r²SCAN predicts that a neutral Pd vacancy (site 2 of 7) in Pd13In3 (space group Amm2) (32-atom cell, Pd-rich) has a formation energy of 1.30 eV.

EAM (force field) gives WPt$_4$ (space group #87) a lowest optical phonon frequency at Γ (imaginary shown as negative) of 86.01 cm⁻¹.

DFT-LDA predicts that Ti$_3$W$_3$Al$_2$C$_4$ (space group #156) (remark: doubtful: it includes the strain energy of another functional's geometry) has a formation energy per atom of -0.46 eV atom⁻¹.

r²SCAN predicts that a neutral Sc monovacancy (V$_\text{Sc}$) in Sc$_2$AgGa (space group #225) (32-atom cell) has an average nearest-neighbor outward relaxation at the defect site of -0.242 Å and a greatest distance moved by any host atom of 0.369 Å.

r2SCAN+SOC gives a neutral Te antisite on the Se site (Te$_\text{Se}$) (site 2 of 3) in TaWSe$_3$Te (space group #44) (24-atom cell) an electronic DOS in a window of about ±0.4 eV centered on the Fermi energy of 0.392 states/eV per atom.

r²SCAN gives the (001) thallium carbonate surface (space group #12) (6.4 Å film) a valence band maximum below the vacuum level of 5.61 eV.

r²SCAN predicts that the (100) Y$_2$Cr$_2$CSi$_2$ surface (space group #12) (8.5 Å film) has a workfunction of 3.72 eV.

r²SCAN gives VCrCl$_4$I$_2$ (space group #12) (remark: not the ground state) a total magnetic moment per atom of 0.62 μ_B/atom.

HSEsol gives the (010) InAl$_3$AsSb$_3$ surface (space group #8) (4.3 Å film) a calculated bandgap energy of 2.08 eV.

r²SCAN gives Ni at the Pd position (Ni$_\text{Pd}$) in YPdGe$_2$ (space group #12) (1 in 8) (remark: doubtful: the cells may differ in a second way, such as a distortion that only some of them made, so their differences needn't come from the stated change) a substitution energy E$_{sub}$ of 0.27 eV.

HSE gives Co3Cu2Al8 (space group Cmmm) (remark: doubtful: it includes the strain energy of another functional's geometry) a formation energy per atom of -0.25 eV atom⁻¹.

MACE-MPA-0 (machine-learned potential) gives Nb$_2$ZrCr (space group #65) a V/N of 17.7 A^3/atom.